Calculated properties

| compound | space group | system | functional | remark | result |
|---|---|---|---|---|---|
| a parallel bilayer of MoSi2N4 sliding from AbBcBbA BcCaCcB to AbBcBbA CaAbAaC stacking | - | under a vertical pressure of 8 GPa, sites lettered from the bottom, anions in capitals | rev-vdW-DF2 | not checked against measurements | energy per unit length of a shear soliton (FK model) 2.729 eV/nm; line energy of a tensile domain wall in the Frenkel-Kontorova model 4.571 eV/nm; width of a tensile stacking boundary according to the Frenkel-Kontorova model 6.73 nm |
| alpha-aluminum(III) oxide | R-3c | complex formed by a C dopant on an Al site and a Ga dopant on an Al site, charge 0, spin 1/2, about C1 symmetry, nucleus: Ga with 6 O at 1.79 to 2.23 Å, part of the defect, 3.18 Å from the atom with the most spin | PBEsol on HSE06 geometries | this charge is never the stable one; the isotropic part lacks core polarization | gallium-69 contact hyperfine constant 115 MHz; Ga-69 dipolar hyperfine constant A_dip (A∥ = A_iso + 2A_dip) 3.94 MHz |
| reaction Ru(cymene)(tmm)* → Ru(CH2C(CH)CH2)(cymene)* + H* on Ru(0001) precovered with 3.8 NH per nm² | - | 1.59 nm² cell, cymene: p-cymene, tmm: trimethylenemethane | harmonic transition-state theory on RPBE//rev-vdW-DF2 | any barrier to entering the layer is left out; may be too fast, as any rise to the separated fragments isn't counted | log10 of the probability of reaction per impinging gas molecule at 300 °C, provided the layer does not block it -22.9 |
| Ru solute at the Σ9(114)[1-10] STGB in fcc Rh | - | substituting for Rh 3.4 Å from the boundary plane, one solute atom per 1.23 nm² | r²SCAN | this method missed its lab check | solute segregation energy, referenced to a substitutional site in bulk Rh (negative values favour segregation) -0.04 eV |
| zinc-blende GaP | F-43m | Mg on Ga's site, charge -1 | r²SCAN | such values missed their lab check, which had only other elements; one k-point can split like atoms by about 0.3 eV | initial-state contribution to the P 2p XPS binding-energy shift from the pristine crystal, averaged over 4 atoms 2.5 Å from the defect centre -0.93 eV; initial-state contribution to the Ga 2p XPS binding-energy shift from the pristine crystal, averaged over 11 atoms 3.9 Å from the defect centre -0.35 eV |
| aqueous cleavage of the Sn-O bond of Sn(CH3)2(OH)-OSn(OH)2CH3 (a cluster model of a tin-oxo resist) by F⁻ | - | 3 further explicit waters, etchant at 1 mol/L, a path on which the metal first binds the new group | ωB97M-V/SMD//B3LYP-D4 | this method missed its lab check; includes the metal's uptake of water; the metal may hold too few waters; forms with a further bridge, which can be much lower, were left out | complexation free energy at 25 °C (reactant complex minus separated reactants) 6.4 kJ/mol; G_rel of the first TS (Sn-F forming, Sn-O breaking) at 25 °C, referenced to the free reactants 14.2 kJ/mol; ΔG(INT) relative to isolated reactants (bond unbroken, new metal-bound group other than H₂O, T = 25 °C) -10.1 kJ/mol; ΔGPC relative to isolated reactants (T = 25 °C) 8.2 kJ/mol |
| PtCl2(CO)2 adsorbed on Si-terminated PtSi(011) (axes b < a < c) precovered with 5.7 I per nm² | - | 1.58 nm² cell | rev-vdW-DF2 | this method missed its lab check on clean surfaces; the surface itself rearranges; it may split as it lands | adsorbate binding energy (negative = attractive) -0.53 eV |
| amorphous InGaZnO_x (In/Ga/Zn molar ratio 5/1/6) | - | nearest metal to an H on metal at an O vacancy holding one H (charge +1) | r²SCAN | such values missed their lab check, which had only other elements; a learned potential made the glass; some sites include a lasting rearrangement of the glass | mean abs(C_Q) of ¹¹⁵In over 7 sites where the atom is In 280 MHz; smallest absolute ¹¹⁵In quadrupole coupling constant C_Q among 7 sites where the atom is In 140 MHz; max. absolute ¹¹⁵In QCC (C_Q, 7 In sites) 430 MHz; 1σ spread in the magnitude of C_Q(¹¹⁵In) across 7 In sites 102 MHz |
| amorphous In-Ga oxide (In:Ga = 1:5) | - | Ga atom (bonded to 4 O; 2.71 Å from the defect) at interstitial H (charge -1; as H on metal; nearest metals Ga at 1.7 Å, Ga at 1.8 Å, Ga at 2.7 Å, Ga at 3.2 Å and Ga at 3.2 Å) | r²SCAN | such values missed their lab check; a learned potential made the glass; usually not the lowest form at this charge; the sign means little, as η is near 1 | gallium-71 quadrupolar coupling C_Q 11.9 MHz; η (EFG) 0.93 |
| Ti substituting for Ru in amorphous Ru50Zr50 | - | mean over sites | PBEsol on r2SCAN geometries | the same calculation in r2SCAN missed its lab check; a learned potential made the glass; some hops differ from the host atom's; sites were chosen for an easy hop of the host's atom | activation energy offset from ruthenium self-diffusion by vacancy hopping (migration energy difference minus vacancy binding energy) 0.68 eV |
| the gas-phase protolysis Ti(NH2)2Cl2 + NH3 → Ti(NH2)3Cl + HCl | - | - | ωB97X-D3(BJ) | - | activation entropy at 298 K and 1 bar relative to the separated reactants on the singlet surface -149.8 J/(mol K); zero-point energy correction to the activation enthalpy from separated reactants (singlet pathway) -4.3 kJ/mol |
| diamond cubic Si | Fd-3m | Zn on Si's site next to interstitial Co, charge -1, spin 1, about C3v symmetry, nucleus: Si with 4 Si at 2.35 to 2.36 Å, 4.53 Å from the atom with the most spin, mean of 3 alike | HSE | - | spin density integrated over the atom's Voronoi cell 0.004 electrons; site-projected net spin of s character (PAW sphere) 0.001 electrons; p-orbital spin population in the atom's PAW sphere 0.002 electrons |
| normal-density amorphous SiO2 generated by bond switching | - | reaction Si-O + HBr → Si-Br + H-O of one molecule with one Si-O bond, at one 1.63 Å bond picked for a low product, with the attacked Si bonded to 4 O, and the leaving O to 2 Si at an angle of 133° to the bond | r2SCAN+rVV10 | this method missed its lab check on reaction energies; the glass is a bond-switching model | energy of reaction from the separated gas molecule and glass, negative when energetically favored -0.12 eV |
| O-vacancy defect near the interface between GeO2 and Ge(111) | - | 4.7 Å into the amorphous GeO2 from interface 1, at a site bonded to 2 Ge | r²SCAN | one site in one model; the same calculation in HSE06 missed its lab check | effective Hubbard correlation energy U of the defect at charge +1 -1.37 eV |
| tetragonal pentatungsten trisilicide | I4/mcm | N at a vacancy of W near W on Si's site, replacing one 8h Si atom | r²SCAN | not checked against measurements; may not be converged with the cell's size | formation energy relative to that of off-center N on Si's site, at the 8h Si site -0.77 eV |
| isolated In adatom at a close-packed step edge of Ag(100) | - | - | transition-state theory on PBEsol with r2SCAN+rVV10's prefactor | the same calculation in r2SCAN+rVV10 missed its lab check on barriers | hop frequency per pathway along the bottom of the step at 25 °C 1.5e+08 s⁻¹; hop frequency per pathway along the bottom of the step at 100 °C 1e+09 s⁻¹; hop frequency per pathway along the bottom of the step at 250 °C 9e+09 s⁻¹; hop frequency per pathway along the bottom of the step at 400 °C 3e+10 s⁻¹ |
| a Ge vacancy near the interface of SiO2 on Si0.75Ge0.25(110) strained to Si | - | 2.9 Å into the Si0.75Ge0.25 from interface 1, at a site bonded to 1 Ge + 3 Si | HSE | one site in one model; the defect moves or rebonds away from this site | net spin magnetic moment in charge state -3 1 Bohr magnetons; minimum Si-Ge distance across the vacancy (q = -3) 2.46 angstrom; maximum Hirshfeld spin moment on a single atom (Ge), charge state -3 0.19 Bohr magnetons |
| fluorinated wurtzite ZnO(10-10) slab, 11.9 F per nm² | - | C atom (bonded to 3 H and C) of intact adsorbed EtOH, coverage 0.75 per nm² | r2SCAN on r2SCAN+rVV10 geometries | the surface is metastable, as it has a lower form | Bader charge on C in the ground state 0.07 e; Bader charge of C with the core hole (hole charge included) -1.12 e; adsorbate's uptake of Bader electrons in response to core ionisation (overstates the charge transfer) 0.10 |
| ordered Hf0.5Zr0.5O2 | Pc | complex formed by a N dopant on an O site and a Si dopant on a Hf site, polar orthorhombic phase, Hf and Zr in alternate (001) planes, charge +3, on the O site with 2 Hf at 2.04 to 2.13 Å and 1 Zr at 2.17 Å | r²SCAN | such values missed their lab check | initial-state O 1s core-level binding energy shift relative to the pristine crystal for an atom 1.9 Å from the defect center 2.11 eV; initial-state O 1s core-level binding energy shift relative to the pristine crystal for an atom 2.0 Å from the defect center 2.04 eV; initial-state O 1s core-level binding energy shift relative to the pristine crystal for an atom 2.2 Å from the defect center 0.73 eV; initial-state O 1s core-level binding energy shift relative to the pristine crystal for an atom 2.4 Å from the defect center 0.77 eV; initial-state O 1s core-level binding energy shift relative to the pristine crystal for an atom 2.5 Å from the defect center 0.82 eV; initial-state O 1s core-level binding energy shift relative to the pristine crystal for an atom 2.8 Å from the defect center 0.78 eV |
| gallium mononitride | - | complex formed by a Mn dopant on a Ga site and a N-site vacancy, charge -1, spin 2, about C1 symmetry, nucleus: Ga with 3 N at 1.95 to 1.98 Å, 2.83 Å from the atom with the most spin | HSE | may be spin-contaminated | ⁶⁹Ga quadrupole coupling constant 20.0 MHz; quadrupole asymmetry parameter 0.45; spin density integrated over the atom's Voronoi cell -0.049 electrons; site-projected net spin of s character (PAW sphere) -0.014 electrons; p-orbital spin population in the atom's PAW sphere -0.013 electrons; integrated d spin density inside the atomic PAW sphere -0.003 electrons |
| IrOCp adsorbed on Ir(100) | - | - | optB88-vdW//rev-vdW-DF2 | the same calculation in rev-vdW-DF2 missed its lab check; an adsorbate's ring lies on the surface, and has nearly left its metal; some starts fell apart, so it may be short-lived | reaction energy to form it from solid iridium and gaseous CH4, H2O and H2 4.48 eV |
| ZnF2* on Pt(111) | - | - | r2SCAN+rVV10//rev-vdW-DF2 | the same calculation in rev-vdW-DF2 missed its lab check on binding energies | Gibbs free energy change on adsorption (harmonic) at 200 °C and 10 Pa -0.43 eV; Gibbs free energy change on adsorption (harmonic) at 300 °C and 10 Pa -0.22 eV; Gibbs free energy change on adsorption (harmonic) at 400 °C and 10 Pa -0.01 eV |
| non-crystalline Ga2O3 | - | Ga atom (bonded to 5 O; 3.73 Å from the defect) at an O vacancy holding one H (charge +1; as H on metal; the missing O was bonded to 3 Ga; nearest metals Ga at 1.7 Å, Ga at 1.9 Å, Ga at 2.3 Å, Ga at 3.0 Å and Ga at 3.7 Å) | r²SCAN | such values missed their lab check; a learned potential made the glass | gallium-71 quadrupolar coupling C_Q 17.9 MHz; η (EFG) 0.55 |
| a-In-Zn-O (cation ratio In:Zn = 2:1) | - | Zn atom (bonded to 5 O; 3.99 Å from the defect) at an O vacancy (charge 0; the missing O was bonded to 3 In; nearest metals In at 1.6 Å, In at 2.0 Å, In at 2.4 Å, Zn at 3.1 Å and In at 3.5 Å) | HSE06 on r2SCAN geometries | such values missed their lab check; a learned potential made the glass | ⁶⁷Zn quadrupole coupling C_Q (eQV_zz/h) -16.2 MHz |
| SrF2(111) slab | - | reaction Sr(HCOO)* + F* + HCOOH(g) → Sr(HCOO)2* + HF(g) at a top Sr atom (originally bonded to 7 F), 1.29 nm² cell | r2SCAN+rVV10 | not checked against measurements | ΔE_rxn for the ligand-uptake step 0.14 eV |
| amorphous InGaZnO_x (In/Ga/Zn molar ratio 1/2/1) | - | O atom (bonded to 1 Ga and 2 Zn; 2.97 Å from the defect) at an O vacancy (charge 0; the missing O was bonded to 2 Ga and 2 Zn; nearest metals Ga at 1.3 Å, Zn at 1.8 Å, Zn at 2.0 Å, Ga at 2.4 Å and Ga at 3.2 Å) | LAK on r2SCAN geometries | such values missed their lab check; a learned potential made the glass; includes a lasting rearrangement of the glass | nuclear quadrupole coupling constant C_Q of ¹⁷O 4.39 MHz |
| amorphous InGaZnO_x (In/Ga/Zn molar ratio 1/4/1) | - | O atom (bonded to 3 Ga; 3.09 Å from the defect) at an O vacancy (charge 0; the missing O was bonded to 1 In, 1 Ga and 1 Zn; nearest metals Ga at 1.5 Å, In at 1.6 Å, Zn at 2.2 Å, Ga at 3.3 Å and Ga at 3.6 Å) | r²SCAN | not checked against measurements; a learned potential made the glass; with the core hole its sign may differ | ΔEB(O 1s, initial state) with respect to the pristine-film O average 0.27 eV; defect-induced initial-state shift in the O 1s binding energy of the same atom -0.04 eV |
| bilayer of GaSe-type GaInS2 (S-In-Ga-S from the bottom) on HfSe2 in AbC AccA stacking | - | sites lettered from the bottom, anions in capitals, strained to a common lattice | r2SCAN+rVV10 | not checked against measurements | spacing of the atomic planes bounding the van der Waals gap 3.107 angstrom; dipole potential step (upper vacuum relative to lower vacuum) 369.3 mV; interlayer shear mode (SM) frequency for rigid layers 14.3 cm-1; ω_LBM (rigid layers) 28.0 cm-1; sheet density of electrons donated by the lower layer to the upper layer 0.59 ×10¹² cm⁻² |
| amorphous In-Ga-Zn oxide (In:Ga:Zn = 2:1:3) | - | O atom (bonded to 2 In, 1 Ga and 1 Zn; 3.40 Å from the defect) at an O vacancy (charge 0; the missing O was bonded to 3 In and 1 Zn; nearest metals In at 1.7 Å, Zn at 1.9 Å, In at 2.5 Å, In at 2.6 Å and In at 3.2 Å) | HSE06 on r2SCAN geometries | such values missed their lab check; a learned potential made the glass; includes a lasting rearrangement of the glass | nuclear quadrupole coupling constant C_Q of ¹⁷O -2.65 MHz |
| a-In-Ga-O (cation ratio In:Ga = 1:1) | - | O atom (bonded to 2 In and 1 Ga at 1.86 to 2.18 Å), defect-free, quenched sample 8 | HSE06 on r2SCAN geometries | such values missed their lab check; a learned potential made the glass | nuclear quadrupole coupling constant C_Q of ¹⁷O 5.68 MHz |
| a-In-Zn-O (cation ratio In:Zn = 1:2) | - | In atom (bonded to 5 O; 3.26 Å from the defect) at an O vacancy (charge 0; the missing O was bonded to 1 In and 3 Zn; nearest metals Zn at 1.6 Å, In at 1.6 Å, Zn at 2.2 Å, Zn at 2.8 Å and In at 3.3 Å) | HSE06 on r2SCAN geometries | such values missed their lab check, which had only other elements; a learned potential made the glass; it may ionize in a larger cell; the sign means little, as η is near 1 | ¹¹⁵In C_Q -280 MHz |
| cubic diamond (carbon) | - | Cr on a lattice site, charge -1, 1 unpaired electron, no free-carrier scattering | HSE06 (partly with r2SCAN force constants) + T-matrix and Boltzmann transport | the same calculation in r2SCAN missed its lab check on dopants that give free carriers; leaves out scattering by the defect's spin or reorientation; rough, as its electronic state depends on the k-points | κL at 300 K with 1 × 10¹⁷ defects/cm³ 2590 W/m·K; 300 K lattice thermal conductivity at a defect density of 1E18 cm-3 2410 W/m·K; κ_lat(300 K) at a defect concentration of 1×10¹⁹ cm⁻³ 1680 W/m·K; phononic thermal conductivity at 300 K with 1 × 10²⁰ defects per cubic centimeter 649 W/m·K |